Simulation summary

| Crystal | Method | Result |
|---|---|---|
| H jump along Si(0)-Si(+1)-O (entry 16, Si-Si distance 2.34 Å, Si-O-Si angle 139°) in model A of the Si(001)-SiO2 interface with a net charge of +1 | DFT-HSE06 | formation energy ΔEf w.r.t. the atom in c-Si and a host carrying the same net charge -1.13 eV; energy change ΔE of the diffusion jump -0.421 eV; E_mig 1.41 eV |
| a-Ti0.50Si0.50/Si interface model 21 with B_Si in plane 3 (site 1, 4 Si in the first shell) | r²SCAN (VASP, relaxed) | segregation energy E_seg from the bulk -0.462 eV; change in electron barrier height (ΔΦB,n) 0.592 eV; excess volume introduced by the dopant -12.8 Å³ |
| a-Ti0.50Si0.50/Si interface model 11 with Al_Si in plane 4 (site 1, 4 Si in the first shell) | r²SCAN (VASP, relaxed) | segregation energy E_seg from the bulk -0.871 eV; change in electron barrier height (ΔΦB,n) 0.486 eV; excess volume introduced by the dopant 2.27 Å³ |
| W Σ7(123) GB with O substituted at the loose site | DFT-r2SCAN | energy of segregation per defect -3.78 eV; grain boundary excess volume 0.581 angstrom |
| a Σ5(310) grain boundary in Mo with C in hole 1 | PET-MAD (a learned potential) | energy of segregation per defect -2.15 eV; grain boundary excess energy -0.555 J/m2; grain boundary excess volume 0.377 angstrom |
| (10-11) ruthenium grain boundary with one atom removed from the small-volume site per 8-fold cell | LDA (SIESTA, unrelaxed, minimal basis) | specific GB resistivity γ 0.2767 fΩ m² |
| Σ5(210) grain boundary in iridium with silicon replacing the host atom at the small-volume site | PET-MAD (a learned potential) | energy of segregation per defect -0.178 eV; grain boundary excess energy 1.23 J/m2; grain boundary excess volume 1.02 angstrom |
| sulfur dopant replacing germanium at film site 1, next to 3 Ge and 1 Si atoms, in sample 17 of an amorphous Ti0.50(Si,Ge)0.50 contact to Si0.5Ge0.5 | r²SCAN (VASP, relaxed) | segregation energy E_seg from the bulk -1.64 eV; change in electron barrier height (ΔΦB,n) -0.340 eV; excess volume introduced by the dopant 13.8 Å³ |
| C hop at Si(110)/SiO2 (interface model A, ε = -0.1%, path Ge→O→Si⁴⁺, Ge in place of Si³⁺, across bridge 7, θ(Si-O-Si) = 134°) | PET-MAD (a learned potential) | form. energy w.r.t. the atom in c-Si 3.32 eV; energy change ΔE of the diffusion jump 0.540 eV |
| gallium moving along the O-Al-O linkage formed by aluminum substitution for Si⁴⁺ in model C of the interface between Si(110) and SiO2 (around site 3, Si-O-Si angles of 123° and 161°) | PET-MAD (a learned potential) | energy change ΔE of the diffusion jump -0.216 eV; E_mig 0.0139 eV |
| S_Si defect at film site 3 of Si/a-Ti0.50Si0.50 interface sample 18 (coordination environment: 2 Ti, 3 Si) | r²SCAN (VASP, relaxed) | segregation energy E_seg from the bulk -2.03 eV; change in electron barrier height (ΔΦB,n) -0.413 eV; excess volume introduced by the dopant -4.47 Å³ |
| O on Pd(111) under -4.8% strain | BEEF-vdW (Quantum ESPRESSO, free layers: 2, k points: 12, layers: 6) | adsorption energy E_ads of O at 1/4 monolayer -0.813 eV; adsorption-induced work-function shift ΔΦ at θ = 1/4 ML 0.68 eV |
| insertion SiHF + H3Si–SH → H3Si–SiHF–SH | OrbMol (a learned potential, on PBE0 structures) | insertion activation energy ΔE‡ 5.92 kJ/mol; E(products) − E(reactants) -187.24 kJ/mol |
| a Σ27(552) grain boundary in Mo with S for its roomy atom and its tight atom taken out | r²SCAN (our DFT code, relaxing) | energy of segregation per defect -1.93 eV; grain boundary excess volume 0.971 angstrom; specific GB resistivity γ 1.112 fΩ m² |
| Sb_Si defect at film site 1 of Si/a-Ti0.33Si0.67 interface sample 2 (coordination environment: 2 Ti, 3 Si) | PET-MAD (a learned potential, unrelaxed) | segregation energy E_seg from the bulk -0.903 eV |
| the insertion of AlCl into H3Si-SiH2OH | r²SCAN (Psi4) | E(products) − E(reactants) -77.30 kJ/mol; ΔEST of the inserting species 251.22 kJ/mol |
| Ga for Si in plane 3 (site 3, with 4 Si as neighbours) at a contact of amorphous Co0.50Si0.50 on Si, sample 2 | a tunnelling model on r²SCAN (VASP, relaxed) | log10 of the specific contact resistance in Ω cm² -9.37 |
| Li jump along Si(0)-Si(2+)-O in SiO2/Si(001) interface model A (entry 20, Si-Si bond length 2.36 Å, Si-O-Si bond angle 139°) with an applied strain of +4.0% and a net charge of +1 | PET-MAD (a learned potential) | energy change ΔE of the diffusion jump -0.831 eV; E_mig 0.143 eV |
| O2 on Be(0001), with oxygen at 3/4 ML | PET-MAD (a learned potential) | barrier to O2 dissociation 0.00 eV; energy of dissociative adsorption of O2 -10.4 eV |
| Si hopping along Si¹⁺-O-Si³⁺ at a Si(110)/SiO2 interface, model D (across 25: Si-O-Si 152°) | PET-MAD (a learned potential) | form. energy w.r.t. the atom in c-Si 2.71 eV; E_mig 1.29 eV |
| B hopping along O-Si⁴⁺-O at a Si(111)/SiO2 interface, model A (around 5: Si-O-Si 124° and 117°) at -3.0% strain | PET-MAD (a learned potential) | form. energy w.r.t. the atom in c-Si 2.30 eV; energy change ΔE of the diffusion jump -0.446 eV |
| a Σ19(116) grain boundary in Cu with its roomy atom taken out | PET-MAD (a learned potential, grain ang: 20, relaxed ang: 16) | energy of segregation per defect -0.0823 eV; grain boundary excess energy 1.23 J/m2; grain boundary excess volume 0.498 angstrom |
| boron-decorated Σ5(310) grain boundary of tungsten (solute in interstice 1, 3-fold supercell) | PET-MAD (a learned potential, grain ang: 16, relaxed ang: 12) | energy of segregation per defect -4.01 eV; grain boundary excess volume 0.384 angstrom |
| Sn_Si defect at film site 7 of Si/a-Ti0.62Si0.38 interface sample 2 (coordination environment: 7 Ti, 3 Si) | PET-MAD (a learned potential, unrelaxed) | segregation energy E_seg from the bulk 1.33 eV |